Calculated properties

| Compound | Symmetry | System | Theory | Result |
|---|---|---|---|---|
| Ba8MgZn2 | C2/m | - | r²SCAN | Ba 5p orbital occupancy per atom 6.0; normalized first moment of the occupied Ba 5p projected density of states about E_F -14.52 eV; Zn 3d orbital occupancy per atom 10; normalized first moment of the occupied Zn 3d projected density of states about E_F -7.01 eV |
| tetragonal Sr₂Au₄SnSb₃ | P-4m2, no. 115 | Mössbauer signal from 119Sn nuclei | r2SCAN+rVV10 | Sn Mössbauer isomer shift with respect to CaSnO₃ or SnO₂ 2.40 mm/s; electric quadrupole splitting at the tin nucleus 1.46 mm/s; V_zz at the Sn nucleus -17.6 ×10²¹ V/m²; asymmetry parameter η of the Sn EFG tensor 0.00 |
| monoclinic K₂Ce₂NpS₆ | C2/m, no. 12 | - | r2SCAN+rVV10 | volume 29.6 Å³ per atom |
| Ta2PdSe2S4 | C2/m | - | r2SCAN+rVV10 | interband part of Im ε(ω) at a photon energy of 0.5 eV 3.5; interband part of Im ε(ω) at a photon energy of 0.75 eV 2.6; interband part of Im ε(ω) at a photon energy of 1 eV 6.6; interband part of Im ε(ω) at a photon energy of 1.25 eV 5.7; interband part of Im ε(ω) at a photon energy of 1.5 eV 4.4; interband part of Im ε(ω) at a photon energy of 2 eV 6.0 |
| monoclinic Rb₃Fe(PO₄)₂ | C2/m, no. 12 | - | r2SCAN+U | net spin moment 0.00 μ_B/atom |
| HfZrSi | Ima2 | - | r²SCAN | volume 19.0 Å³ per atom |
| rhombohedral LaInPO | R-3m, no. 166 | - | r2SCAN+SOC | hole-band spin splitting 0.00 meV; valence-band spin-splitting constant 0.00 eV Å; CB spin splitting 0.00 meV; conduction-band spin-splitting constant α 0.00 eV Å |
| rhombohedral La₃P₂ | R-3m, no. 166 | - | r2SCAN+rVV10 | average Bader volume of La 30.9 Å3; average Bader volume of P 32.3 Å3 |
| triclinic C₁₄H₁₅AlBCl₄NO₂ | P-1, no. 2 | - | r2SCAN+rVV10 | volume 11.4 Å³ per atom |
| trigonal K₂AgRhBr₆ | P-3m1, no. 164 | - | r2SCAN+rVV10 | average partial charge on potassium by Bader partitioning 0.88 e; average partial charge on silver by Bader partitioning 0.52 e; average partial charge on rhodium by Bader partitioning 0.72 e; average partial charge on bromine by Bader partitioning -0.50 e |
| trigonal RuVCl₆ | P31m, no. 157 | - | HSE | largest sphere-integrated V moment magnitude 1.77 μ_B; largest sphere-integrated Ru moment magnitude 0.77 μ_B |
| triclinic Ra₂Te₃ | P-1, no. 2 | - | r2SCAN+rVV10 | electron effective mass at 3° from [11−1] 0.10 m_e; electron effective mass at 16° from [111] 1.1 m_e; electron effective mass along [1−10] 6.6 m_e |
| monoclinic CeH₂Cl₆ | C2/c, no. 15 | - | HSE | calculated lowest direct bandgap 2.70 eV; calculated band gap with SOC 2.58 eV; calculated minimum direct band gap with spin-orbit coupling 2.58 eV |
| Na2Ca(SO4)2 | C2/c | - | r²SCAN | nearest-neighbour bond length d(S–O) 1.48 angstrom; nearest-neighbour bond length d(Ca–O) 2.33 angstrom; nearest-neighbour bond length d(Na–O) 2.33 angstrom |
| Na2Cm2Ti3O10 | I4/mmm | - | r²SCAN | net magnetisation 0.00 μB per formula unit |
| monoclinic Ti₂Ta₄C₃S₃ | C2/c, no. 15 | - | r²SCAN | S 3p orbital occupancy per atom 4.6; normalized first moment of the occupied S 3p projected density of states about E_F -5.90 eV |